| compound | case | functional | remark | solute segregation energy to the energetically preferred site from a substitutional site in bulk WSi2 (negative if bound) [eV] |
|---|---|---|---|---|
| WSi2 (C11b), (114)[1-10] symmetric tilt GB, P on Si site | one solute atom per 0.82 nm² | r2SCAN meta-GGA | not checked against measurements | -0.65 |